DFT results

Crystal, Space group, Case, Theory, Remark, Result, observed
CuAsO4(0 1 0) surface, C2/c, -, r²SCAN+rVV10, -, surface energy 0.63 J/m^2, -
rutile titanium dioxide, -, -, HSE06, -, total magnetic moment per atom 0.00 μB per atom, -
CaTb2Mg2Ni3, Cm, -, r2SCAN, -, density 5.58 g/cm^3; decomposition energy (negative if stable) 92 meV per atom; density of states at the Fermi level 0.73 per eV per atom, -
Cs2Cu5Au13, C2/m, -, PBE, -, E_form -0.08 eV per atom, -
Hf2GaN, P63/mmc, -, r2SCAN, -, total magnetic moment per atom 0.00 μB per atom, -
LaAg2In(1 0 0) surface, Fm-3m, -, PBE, -, surface energy 0.93 J/m^2, -
Ruddlesden–Popper antiperovskite Li7O2Br3, -, -, r2SCAN, -, depth of the hole polaron level 2.05 eV; self-trapped hole (STH) binding energy 0.79 eV, -
PbTm2S4, Pnma, -, r2SCAN, 4f levels left out, theoretical minimum direct band gap 2.74 eV, -
La2BiI2, R-3m, -, r²SCAN+rVV10, -, E_form -1.53 eV per atom, -
Ta2SiB2, Pmmn, -, r²SCAN+rVV10, -, density 12.00 g/cm^3; decomposition energy (negative if stable) 30 meV per atom; atomisation energy per atom 7.53 eV per atom; density of states at the Fermi level 0.18 per eV per atom, -
iron disilicide, Cmcm, -, r2SCAN, -, density 4.88 g/cm^3; decomposition energy (negative if stable) 175 meV per atom; atomisation energy per atom 4.78 eV per atom; density of states at the Fermi level 0.32 per eV per atom, "FeSi2 (β, Cmce): density 4.93 g/cm³ (300 K)"
YOBr, P4/nmm, (001) surface, "HSE06, with the vacuum from r²SCAN+rVV10", -, ionization potential from the HSE06 hybrid functional 7.86 eV; electron affinity χ calculated with HSE06 2.22 eV, -
LuAuSi(0001) surface, P-6m2, -, r²SCAN+rVV10, -, work function 2.75 eV, -
Ba2NiO3, Immm, -, r²SCAN+U, -, total magnetic moment per atom 0.00 μB per atom, -
"GaAs with 10^17.8 magnesium dopant atoms per cubic centimetre, synthesized at 850 °C with the anion share set to 1", -, -, r²SCAN, -, log₁₀ of the free-hole density n_h in cm⁻³ 17.73; acceptor energy level 0.0208 eV; common logarithm of the solubility per cubic centimeter 19.18; supersaturation of the dopant -0.525 eV, -
CsNiRu2As3, Immm, -, r²SCAN+rVV10, -, total magnetic moment per atom 0.00 μB per atom, -